Calculated properties

Crystal & Space group & System & lab value & Method & Remark & Result \\
\hline
KLaSiSe₄ & #4 & Bi incorporated on the Si sublattice (Bi(Si)), 1-in-4 replacement & - & DD-r2SCANH & - & calculated width of the largest electronic gap close to E_F 1.563 eV; calculated E_LUMO − E_HOMO 1.488 eV; total magnetic moment per cell 1 Bohr magnetons; maximum atom-resolved spin moment 0.276 Bohr magnetons \\
Ga₃Al₂P₅ & #5 & Sb incorporated on the P sublattice (Sb(P)) (site 3 of 3), 1-in-15 replacement & - & HSE06 & - & calculated width of the largest electronic gap close to E_F 2.156 eV; calculated E_LUMO − E_HOMO 2.156 eV \\
HfSn₄SSe₉ & - & As incorporated on the Se sublattice (As(Se)) (site 2 of 9) in a sheet, 1-in-18 replacement & - & HSE06 & - & calculated width of the largest electronic gap close to E_F 0.294 eV; calculated E_LUMO − E_HOMO 0.000 eV \\
Y₃RuO₇ & #20 & Ir incorporated on the Ru sublattice (Ir(Ru)), 1-in-4 replacement & - & HSE06 & not the ground state & calculated width of the largest electronic gap close to E_F 1.719 eV; calculated E_LUMO − E_HOMO 1.719 eV; total magnetic moment per cell 9 Bohr magnetons; maximum atom-resolved spin moment 1.827 Bohr magnetons \\
Ag₂In₂STe₃ & #5 & - & - & CAM-B3LYP & - & calculated width of the largest electronic gap close to E_F 3.478 eV; calculated E_LUMO − E_HOMO 3.478 eV \\
rhombohedral KNbO₃ & #160 & - & - & HSEsol & - & calculated width of the largest electronic gap close to E_F 3.623 eV; calculated E_LUMO − E_HOMO 3.623 eV \\
B₅N₂P₂As & #119 & Si incorporated on the B sublattice (Si(B)) (next to 2 N), 1-in-25 replacement & - & HSE06 & - & calculated width of the largest electronic gap close to E_F 0.278 eV; calculated E_LUMO − E_HOMO 0.000 eV \\
Sr₂MnTe₂F₂ & #115 & Cr incorporated on the Mn sublattice (Cr(Mn)), 1-in-4 replacement & - & vdW-DF2 & - & calculated width of the largest electronic gap close to E_F 1.173 eV; calculated E_LUMO − E_HOMO 0.000 eV \\
Cd₆S₅Se & #47 & As incorporated on the S sublattice (As(S)) (site 3 of 3), 1-in-20 replacement & - & HSE06 & - & calculated width of the largest electronic gap close to E_F 0.455 eV; calculated E_LUMO − E_HOMO 0.000 eV \\
rock-salt ZnO & - & Nb incorporated on the Zn sublattice (Nb(Zn)), 1-in-16 replacement & undoped ZnO (phase not stated): band gap = 3.2 eV (probably optical gap) & PBEsol & doubtful: the moment doesn't fit the electron count, so bands are partly filled on this k-mesh & calculated width of the largest electronic gap close to E_F 0.838 eV; calculated E_LUMO − E_HOMO 0.000 eV \\
AgNCO & R-3 & Fe substituting for Ag, 1 in 6 & - & RS-DDH & - & calculated width of the largest electronic gap close to E_F 3.449 eV; calculated E_LUMO − E_HOMO 3.449 eV; total magnetic moment per cell 3 Bohr magnetons; maximum atom-resolved spin moment 2.921 Bohr magnetons \\
Na2ScCrO4 & P2/m & neutral O vacancy (3-fold site), 32-atom cell & - & LDA & - & calculated width of the largest electronic gap close to E_F 0.645 eV; calculated E_LUMO − E_HOMO 0.645 eV \\
Ir₄SnP₁₁ & #1 & distant pair & - & HSE06 & - & calculated width of the largest electronic gap close to E_F 0.367 eV; calculated E_LUMO − E_HOMO 0.000 eV \\
Ga₂TeS & - & Cd incorporated on the Ga sublattice (Cd(Ga)) (next to 1 Ga, 1 S and 2 Te) in a sheet, 1-in-16 replacement & - & HSE06 & - & calculated width of the largest electronic gap close to E_F 1.828 eV; calculated E_LUMO − E_HOMO 0.000 eV \\
InClBr2 & P1 & Se substituting for Cl (site 2 of 2), 1 in 8 & - & B1WC & doubtful & calculated width of the largest electronic gap close to E_F 1.817 eV \\
In₅Ga₃Se₄S₄ & #1 & - & - & PBE0 & - & calculated width of the largest electronic gap close to E_F 1.891 eV; calculated E_LUMO − E_HOMO 1.891 eV \\